First-principles data

At the SCAN+rVV10 level, Sb_Ge in GeO8TiZr2 (space group I-4) (1 of 4 replaced) shows a total magnetic moment per cell of 1 μ_B and a largest atomic spin magnetic moment of 0.260 μ_B.
At the r2SCAN level, an orthorhombic perovskite BaHfS3(001) slab (10.4 Å slab) (remark: doubtful: the cells may differ in a second way, such as a distortion that only some of them made, so their differences needn't come from the stated change) shows an ionization potential (IP) of 6.05 eV.
At the PET-OMAD-S+D3(BJ) (machine-learned potential) level, Cl5Cs2Tl (space group I4mm) shows a lowest Γ-point phonon frequency excluding acoustic modes (imaginary reported as negative) of 27.53 cm⁻¹.
According to HSE06, a K2NaO4Sb(100) slab (space group I-4) (15.3 Å slab) has an electron affinity of 3.00 eV.
At the HSE06 level, a BaCaSn(001) slab (space group Pnma) (4.8 Å slab) shows an average nearest-neighbor distance of 3.232 Å, a geometric slab thickness excluding atomic radii of 3.167 Å and a shortest interatomic distance of 3.143 Å.
According to HSEsol, the (11-20) surface of KClF2 (space group R-3m) (8.6 Å film) has a computed band gap of 5.24 eV.
At the HSE06 level, a Nb2Ru3Ti(10-10) slab (space group P-3m1) (7.6 Å slab) shows a work function φ of 3.79 eV.
According to PBEsol, a BiGeY(001) slab (space group Cmcm) (8.3 Å slab) has a density of states N(E) averaged over approximately EF ± 0.2 eV of 0.525 states/eV per atom.
At the optB86b-vdW level, Pd_Al (site 2 of 2) in D022 Al3Ta (space group I4/mmm) (1 of 27 replaced) shows a density of states N(E) averaged over approximately EF ± 0.4 eV of 0.276 states/eV per atom.
At the EAM (force field) level, Co6TaTi8W (space group I4/mmm) shows a volume per atom of 15.0 Å^3/atom.
At the r2SCAN level, a Cu6InSn(11-20) slab (space group P-6m2) (5.4 Å slab) shows an E_surf of 1.02 J/m2.
At the PBEsol level, the (0001) surface of NbAu4 (space group R-3m) (11.9 Å film) shows a density of states N(E) averaged over approximately EF ± 0.2 eV of 0.496 states/eV per atom.